When aqueous-phase [Mn(C₃H₂O₄)(H₂O)₄] (octahedral, sextet, ligand bound by 2 carboxyl O; ligand, in any protonation state: malonate) is calculated with ωB97M-V/SMD//B3LYP-D4 with no outer waters, the intrinsic atomic orbital (IAO) charge of the Mn atom is 1.45 e, the intrinsic atomic orbital charge on the malonate ligand is -1.75 e, the ⟨q_IAO⟩ of the H₂O ligands is 0.08 e, the charge of the most positive hydrogen atom in the intrinsic atomic orbital basis is 0.431 e and the N_α − N_β on Mn is 4.79.

We ran ωB97M-V/SMD//B3LYP-D4 with no outer waters on the [Mn(HO₂)₂(H₂O)₄]⁺ cation in water (octahedral, quintet, ligand bound by 2 O, protonated at O ×2; ligand, in any protonation state: peroxide) and found that its intrinsic atomic orbital (IAO) charge of the Mn atom is 1.64 e, its average net charge per HO₂ ligand from IAO population analysis is -0.53 e, its ⟨q_IAO⟩ of the H₂O ligands is 0.10 e, its charge of the most positive hydrogen atom in the intrinsic atomic orbital basis is 0.444 e and its N_α − N_β on Mn is 3.98.

When aqueous-phase [Mn(C₂O₄)(H₂O)₄] (octahedral, sextet, ligand bound by 2 carboxyl O; ligand, in any protonation state: oxalate) is calculated with ωB97M-V/SMD//B3LYP-D4 with no outer waters, the intrinsic atomic orbital (IAO) charge of the Mn atom is 1.45 e, the intrinsic atomic orbital charge on the oxalate ligand is -1.77 e, the ⟨q_IAO⟩ of the H₂O ligands is 0.08 e, the charge of the most positive hydrogen atom in the intrinsic atomic orbital basis is 0.433 e and the N_α − N_β on Mn is 4.79.

When the [Mn(H₂O)₆]²⁺ complex in water (octahedrally coordinated, sextet spin state) is calculated with ωB97M-V/SMD//B3LYP-D4 with no outer waters, the intrinsic atomic orbital (IAO) charge of the Mn atom is 1.48 e, the ⟨q_IAO⟩ of the H₂O ligands is 0.09 e, the charge of the most positive hydrogen atom in the intrinsic atomic orbital basis is 0.435 e and the N_α − N_β on Mn is 4.81.

When aqueous [Mn(C4H4O6)(H2O)3] (octahedral, sextet, ligand bound by 1 alcohol OH and 2 carboxyl O, protonated at alcohol O and coordinated alcohol O; ligand, in any protonation state: L-tartrate) is calculated with ωB97M-V/SMD//B3LYP-D4 with no outer waters, the intrinsic atomic orbital (IAO) charge of the Mn atom is 1.45 e, the intrinsic atomic orbital charge on the L-tartrate ligand is -1.70 e, the ⟨q_IAO⟩ of the H₂O ligands is 0.08 e, the charge of the most positive hydrogen atom in the intrinsic atomic orbital basis is 0.436 e and the N_α − N_β on Mn is 4.79.

When the [Mn(NH₂OH)(OH)(H₂O)₄]⁺ cation in water (octahedral, sextet, ligand bound by 1 amine N, protonated at O on N; ligand, in any protonation state: hydroxylamine) is calculated with ωB97M-V/SMD//B3LYP-D4 with no outer waters, the intrinsic atomic orbital (IAO) charge of the Mn atom is 1.43 e, the q_IAO(NH₂OH ligand) is -0.04 e, the ⟨q_IAO⟩ of the H₂O ligands is 0.08 e, the intrinsic atomic orbital (IAO) charge of the hydroxo ligand is -0.70 e, the charge of the most positive hydrogen atom in the intrinsic atomic orbital basis is 0.431 e and the N_α − N_β on Mn is 4.79.

When the [Mn(NH₃)(OH)(H₂O)₄]⁺ cation in water (octahedrally coordinated, sextet spin state) is calculated with ωB97M-V/SMD//B3LYP-D4 with no outer waters, the intrinsic atomic orbital (IAO) charge of the Mn atom is 1.43 e, the intrinsic atomic orbital charge on the ammonia ligand is 0.11 e, the intrinsic atomic orbital (IAO) charge of the hydroxo ligand is -0.81 e, the ⟨q_IAO⟩ of the H₂O ligands is 0.07 e, the charge of the most positive hydrogen atom in the intrinsic atomic orbital basis is 0.428 e and the N_α − N_β on Mn is 4.79.